Calculated properties

Calculations on trigonal ordered HfSe<sub>1.5</sub>Te<sub>0.5</sub> in P3m1, trigonal (-2.25% strain along [1-100], no Poisson relaxation) with r²SCAN+D3(BJ) (remark: without LO-TO splitting) yield a highest zone-center phonon of 229 cm⁻¹.

Calculations on orthorhombic Zn<sub>6</sub>Au<sub>2</sub>CuNb<sub>3</sub> in Cmmm, orthorhombic (uniaxially strained by -3.6% along [010]) with PBEsol (remark: without LO-TO splitting) yield a highest zone-center phonon of 242 cm⁻¹.

Calculations on ScNbGa in P4/nmm with HSE06 (remark: without LO-TO splitting) yield a highest zone-center phonon of 270 cm⁻¹.

Calculations on Mo2Pd5Ir in Amm2 (+2.25% shear strain between [100] and [001]) with r2SCAN (remark: without LO-TO splitting) yield a highest zone-center phonon of 231 cm⁻¹.

Calculations on tetragonal PbMg<sub>2</sub>GeP<sub>4</sub> in I-4, tetragonal with MACE-MPA-0 (machine-learned potential) (remark: without LO-TO splitting) yield a highest zone-center phonon of 340 cm⁻¹.

Calculations on tetragonal Ir<sub>2</sub>NbTiY in I-4m2, tetragonal with PBEsol (remark: without LO-TO splitting) yield a highest zone-center phonon of 287 cm⁻¹.

With r²SCAN+D3(BJ), we obtain for BiSbSeTe2 in P2/m (-1.5% uniaxial strain along [010]) (remark: without LO-TO splitting) a highest zone-center phonon of 174 cm⁻¹.

Calculations on Sc2SSe2 in Immm with PET-OMAD-S (machine-learned potential) (remark: without LO-TO splitting) yield a highest zone-center phonon of 292 cm⁻¹.

Calculations on monoclinic ClF in P2<sub>1</sub>/c, monoclinic (at p = 1.5 GPa) with rVV10 (remark: without LO-TO splitting) yield a highest zone-center phonon of 608 cm⁻¹.

With PBEsol, we obtain for tetragonal Au<sub>2</sub>SrSi<sub>2</sub> in I4/mmm, tetragonal (in the LaAu<sub>2</sub>Si<sub>2</sub> lattice) (remark: without LO-TO splitting) a highest zone-center phonon of 398 cm⁻¹.

With HSE06, we obtain for cubic TaFeBa<sub>2</sub>O<sub>6</sub> in Fm-3m, cubic (remark: not the ground state; without LO-TO splitting) a highest zone-center phonon of 809 cm⁻¹.

With r2SCAN, we obtain for HfCr2 in Fd-3m (remark: without LO-TO splitting) a highest zone-center phonon of 347 cm⁻¹.